{"compound": "chalcopyrite-type GeP₂Zn", "system": "substitutional Au on the Ge site, site fraction 1/8", "method": "PBEsol", "computed widest gap near the Fermi level [eV]": 0.503, "computed gap between filled and empty levels [eV]": 0.000, "experiment": "undoped GeP2Zn (chalcopyrite, I-42d): band gap = 2.2 eV (298 K)"}
{"compound": "MgNiO₃", "space_group": "R-3", "system": "neutral H interstitial, 40-atom simulation cell", "method": "HSEsol", "computed widest gap near the Fermi level [eV]": 2.546, "computed gap between filled and empty levels [eV]": 2.546, "net spin moment of the cell [μB]": 1, "largest spin moment on one atom [μB]": 0.872}
{"compound": "BC₄N₄Tl", "space_group": "C2/c", "system": "substitutional P on the C site, site fraction 1/16", "method": "LDA", "remark": "doubtful", "computed widest gap near the Fermi level [eV]": 1.277}
{"compound": "AsGa₂In₄P₅", "space_group": "Cm", "system": "substitutional Ge on the P site (site 2 of 5), site fraction 1/15", "method": "HSE06", "computed widest gap near the Fermi level [eV]": 1.049, "computed gap between filled and empty levels [eV]": 0.000}
{"compound": "LuO₄V", "space_group": "C2/c", "system": "substitutional Rh on the Lu site, site fraction 1/4", "method": "HSE12s", "computed widest gap near the Fermi level [eV]": 2.405, "computed gap between filled and empty levels [eV]": 2.405, "net spin moment of the cell [μB]": 4, "largest spin moment on one atom [μB]": 2.936, "experiment": "undoped LuO4V (I41/amd): band gap = 3.8 eV (single crystal)"}
{"compound": "Ga₄In₄Se₇Te", "space_group": "Pm", "method": "MS-PBEl", "computed widest gap near the Fermi level [eV]": 0.769, "computed gap between filled and empty levels [eV]": 0.769}
{"compound": "MgNiO₂", "space_group": "Pmmm", "method": "HSE06", "computed widest gap near the Fermi level [eV]": 4.736, "computed gap between filled and empty levels [eV]": 4.736, "largest spin moment on one atom [μB]": 1.689}
{"compound": "InGa3Al2As6", "space_group": "P1", "method": "HSE06", "computed widest gap near the Fermi level [eV]": 1.191, "computed gap between filled and empty levels [eV]": 1.191}